Formula, System, Functional, Remark, "Lower bound on the uptake rate on Mo(110) relative to that on SiO2 at 150 °C, as log10", "Lower bound on the uptake rate on Mo(110) relative to that on SiO2 at 250 °C, as log10", "Lower bound on the uptake rate on Mo(110) relative to that on SiO2 at 350 °C, as log10", "Upper bound of log_10(r_Mo(110)/r_SiO2), r = uptake rate, at 150 °C", "Upper bound of log_10(r_Mo(110)/r_SiO2), r = uptake rate, at 250 °C", "Upper bound of log_10(r_Mo(110)/r_SiO2), r = uptake rate, at 350 °C"
clean Mo(110) surface versus an a-SiO2 surface with 4.1 OH groups per nm², "initial uptake of tricarbonyl(cycloheptatriene)molybdenum after the inhibitor 3-hexyne (100 Pa; a layer with a one-molecule gap in each cell wherever it stays), precursor pressure at the surface 10 Pa", transition-state theory on rev-vdW-DF2//r²SCAN+rVV10 (no better than guessing on published processes), "this method missed its lab check on sticking probabilities; first steps on ideal surfaces, not a film's selectivity; one patch of a glass that a learned potential made; the limits are for a further step that takes 1 s or no time; the slab has a lower form; this approach missed its lab check on selectivity; uptake on Mo(110) is rough; uptake on SiO2 may be too low", 5.8, 5.8, 5.5, 7.6, 9.6, 10.7